According to MACE-MPA-0 (machine-learned potential), Fe2CoNi (space group P4/mmm) has a formation energy per atom of 0.02 eV per atom.
According to DFT-PBE, orthorhombic PbSnSi<sub>2</sub>CGe<sub>3</sub> (space group #25) (1/1 superlattice) has a formation energy per atom of 0.36 eV per atom.
At the DFT-PBEsol level, orthorhombic AlAgSeS (space group #24) (1/1 superlattice) shows a formation energy per atom of -0.66 eV per atom.
According to PW91, Ti2HfSiS8 (space group Pmma) (2 + 2 superlattice) (remark: doubtful: it includes the strain energy of another functional's geometry) has a formation energy per atom of -1.11 eV per atom.
According to DFT (r2SCAN), Au3CuSn2Sb2 (space group P2/m) (1 + 1 superlattice) has a formation energy per atom of -0.05 eV per atom.
At the DFT-PBE level, tetragonal W<sub>2</sub>SrBaO<sub>6</sub> (space group #123) (remark: doubtful: it includes the strain energy of another functional's geometry) shows a formation energy per atom of -2.33 eV per atom.
At the DFT (r2SCAN) level, cubic BiAgLi<sub>2</sub> (space group #216) shows a formation energy per atom of -0.39 eV per atom.
According to MACE-MPA-0 (machine-learned potential), monoclinic Ni<sub>2</sub>Co<sub>2</sub>SiGe<sub>3</sub> (space group #6) (1/1 superlattice) has a formation energy per atom of -0.34 eV per atom.
At the SevenNet-l3i5 (machine-learned potential) level, monoclinic CuPtCo<sub>2</sub> (space group #10) shows a formation energy per atom of -0.01 eV per atom.
According to rVV10, orthorhombic WNbSSe<sub>3</sub> (space group #25) has a formation energy per atom of -0.72 eV per atom.
According to RPBE, monoclinic Ni<sub>2</sub>CoFeMn (space group #7) (2/2 superlattice) (remark: doubtful: it includes the strain energy of another functional's geometry) has a formation energy per atom of 0.03 eV per atom.
According to PET-OMat-S (machine-learned potential), orthorhombic BiPd<sub>2</sub>Co<sub>2</sub>SbAs<sub>2</sub> (space group #25) (2/2 superlattice) has a formation energy per atom of -0.16 eV per atom.
At the MS2 level, CoNiSi4 (space group R-3m) (remark: doubtful: it includes the strain energy of another functional's geometry) shows a formation energy per atom of -0.27 eV per atom.
At the SevenNet-0 (machine-learned potential) level, tetragonal Al<sub>2</sub>Mn<sub>2</sub>SiGe (space group #99) (1/1 superlattice) shows a formation energy per atom of -0.29 eV per atom.
According to DFT-PBEsol, rhombohedral GaInMn<sub>6</sub>C<sub>2</sub> (space group #166) (2/2 superlattice) has a formation energy per atom of -0.11 eV per atom.
According to DFT-PBEsol, orthorhombic AlSc<sub>2</sub>N<sub>3</sub> (space group #71) (remark: doubtful: it includes the strain energy of another functional's geometry) has a formation energy per atom of -1.73 eV per atom.